Re-substituted In2O3 (Ia-3, 3.12% of In atoms replaced, dopant density 9.5×10²⁰ cm⁻³), uncharged dopants in a regular array, each next to 6 oxygen atoms, r2SCAN lattice as before doping, point symmetry -3 at the dopant, SOC ignored; HSE06 on r2SCAN geometries (remark: not checked against measurements); electron–dopant scattering potential (rms matrix element × cell volume) for states 0.62 Å⁻¹ apart and 1.21 eV from the band edge: 29 eV Å³
c-ZnS:Cl (F-43m) with Cl_S on 6.25% of S sites, 1.6×10²¹ cm⁻³, non-SOC calculation, ordered array of neutral impurities, host at its undoped r2SCAN lattice constants; TASK on r2SCAN geometries (remark: not checked against measurements); electron–dopant scattering potential (rms matrix element × cell volume) for states 1.17 Å⁻¹ apart and 1.21 eV from the band edge: 34 eV Å³
cubic SrTiO3 (Pm-3m) with Hf on 12.5% of the Ti sites (2.1×10²¹ cm⁻³), periodic array of neutral dopants, at the undoped r2SCAN lattice, no spin-orbit coupling; HSE06 on r2SCAN geometries (remark: not checked against measurements; forms that distort the whole host were lower); electron–dopant scattering potential (rms matrix element × cell volume) for states 0.80 Å⁻¹ apart and 0.09 eV from the band edge: 85 eV Å³
F-doped MgZnO2 (Pmc2₁), 6.25% F_O, 2.6×10²¹ cm⁻³, ordered alloy, periodic array of neutral dopants, site beside 2 Mg and 2 Zn, at the undoped r2SCAN lattice, site symmetry m, no spin-orbit coupling; HSE06 on r2SCAN geometries (remark: not checked against measurements; another form is close in energy, and other methods may prefer it); electron–dopant scattering potential (rms matrix element × cell volume) for states 0.96 Å⁻¹ apart and 1.88 eV from the band edge: 27 eV Å³